At the HSE12s level, the (110) surface of MoNiCu2 (P4mm) (3.7 Å film) shows a work function Φ of 4.4 eV. At the r²SCAN level, the (110) surface of GdPtSi (I41md) (7.2 Å film) shows a work function Φ of 3.8 eV. According to HSE, the (100) surface of LaIr2In2 (I4/mmm) (4.3 Å film) has a work function Φ of 3.7 eV. At the LDA level, a (10-10) film of Nb6CN2 (about 9 Å thick (on the ordered crystal's own axes), with W for the outermost Nb) shows a work function Φ of 4.7 eV. At the r²SCAN level, the (11-20) surface of Sr<sub>6</sub>Pt<sub>2</sub>Pd intermetallic (P-31m) (11.0-Å-thick slab) shows a work function Φ of 2.5 eV. At the GGA-PBEsol level, the (001) surface of Ir2NiO6 (P42/mnm) (13.9 Å film) shows a work function Φ of 5.9 eV. According to SOGGA, the (010) surface of Sr<sub>2</sub>Ga<sub>2</sub>Al intermetallic (C2/m) (4.6-Å-thick slab) has a work function Φ of 2.5 eV. According to GGA-PBEsol, the (11-20) surface of lanthanum gallium germanide (LaGa<sub>2</sub>Ge<sub>2</sub>) (P-3m1) (4.4-Å-thick slab) has a work function Φ of 3.9 eV. According to r²SCAN, the (100) surface of Ca<sub>2</sub>Ag intermetallic (I4/mmm) (7.3-Å-thick slab) has a work function Φ of 3.0 eV. At the GGA-PBEsol level, the (001) surface of RuInO4 (P2/c) (7.8 Å film) (remark: not the ground state; doubtful) shows a work function Φ of 5.5 eV. At the r²SCAN level, a (110) film of Fe2Ge (about 11 Å thick, with Mn for the outermost Fe) (remark: doubtful) shows a work function Φ of 4.1 eV. According to r²SCAN, the (100) surface of Mg3Ge2 (P43212) (8.0 Å film) (remark: doubtful) has a work function Φ of 3.9 eV. According to vdW-DF3-opt2, the (010) surface of BaPtBi<sub>3</sub> intermetallic (Pmn2<sub>1</sub>) (6.5-Å-thick slab) has a work function Φ of 3.5 eV. According to HSE, the (100) surface of Y<sub>2</sub>HfGa<sub>2</sub> intermetallic (P4/mbm) (14.5-Å-thick slab) has a work function Φ of 3.2 eV. According to HSE, a thin (101)-oriented layer of Co<sub>2</sub>PtNi<sub>2</sub>Al<sub>5</sub> intermetallic (ca. 8 Å thick, in the ordered crystal's own setting) (remark: doubtful) has a work function Φ of 4.1 eV. According to LDA, a sheet of Nb3VTe8 (R-3m) (3 layers) (remark: not the ground state; doubtful) has a work function Φ of 4.9 eV. At the r²SCAN level, the (100) surface of niobium molybdenum nitride (NbMoN) (P4/nmm) (7.7-Å-thick slab) shows a work function Φ of 3.8 eV. At the GGA-PBEsol level, the (10-10) surface of MgCu2 (P63/mmc) (4.3 Å film) (remark: doubtful) shows a work function Φ of 3.8 eV. At the LDA level, the (001) surface of Sc4BBi2 (I4/mmm) (15.0 Å film) shows a work function Φ of 3.0 eV. According to r2SCAN+SOC, the (110) surface of Ir2ZnGa (P4/mmm) (12.7 Å film) has a work function Φ of 5.0 eV. According to r²SCAN, the (100) surface of niobium selenide (NbSe<sub>4</sub>) (P4/mcc) (5.9-Å-thick slab) has a work function Φ of 4.5 eV. At the r²SCAN level, the (110) surface of hafnium vanadium nitride (Hf<sub>4</sub>VN<sub>4</sub>) (I4/m) (4.9-Å-thick slab) shows a work function Φ of 3.0 eV. At the r2SCAN+SOC level, the (110) surface of Y4ZnAl3 (P4/mmm) (7.5 Å film) shows a work function Φ of 3.7 eV. According to GGA-PBEsol, the (001) surface of titanium ruthenium oxide (TiRuO<sub>4</sub>) (P2<sub>1</sub>/c) (4.9-Å-thick slab) has a work function Φ of 5.7 eV. At the HSE level, the (10-10) surface of Pt<sub>2</sub>Pd<sub>7</sub> intermetallic (P-62m) (19.7-Å-thick slab) shows a work function Φ of 5.5 eV. According to GGA-PBEsol, the (11-20) surface of KBaBi intermetallic (P6<sub>3</sub>/mmc) (12.1-Å-thick slab) has a work function Φ of 2.7 eV. At the r²SCAN level, the (001) surface of orthorhombic perovskite calcium iridate (5.3-Å-thick slab) shows a work function Φ of 4.7 eV. At the HSE level, the (110) surface of Zr2InAl (P4/mmm) (8.6 Å film) shows a work function Φ of 3.8 eV. At the r2SCAN+rVV10 level, the (100) surface of ZrPd<sub>2</sub>Cu intermetallic (I4/mmm) (7.9-Å-thick slab) shows a work function Φ of 4.3 eV. At the GGA-PBEsol level, the (110) surface of Sc4Pd5Ag (P4/mmm) (7.0 Å film) shows a work function Φ of 4.0 eV. According to HISS, a thin (110)-oriented layer of gold tin antimonide (Au<sub>3</sub>Sn<sub>2</sub>Sb) (ca. 13 Å thick, in the ordered crystal's own setting) has a work function Φ of 4.5 eV. According to GGA-PBEsol, the (110) surface of Sc2RuIn (P4/mmm) (6.9 Å film) has a work function Φ of 4.1 eV.